Simulation summary

Within r2SCAN+rVV10, MoO2Cl2 adsorbed on a full inhibitor layer of butanethiol (bound by BuSH → C4H9S* + ½ H2; 5.0 per nm²) on Mo(110) with a (2×1) overlayer of 0.5 ML O in threefold hollow sites (A = 1.82 nm² per cell) is found to have a shortest Mo–H distance between the molecule and an inhibitor (Mo in the molecule, H in the inhibitor) of 3.08 angstrom, a height of the precursor's Mo relative to the undisturbed layer's topmost non-H atom of 0.6 angstrom and a net Bader charge of the adsorbed molecule of -0.40 e.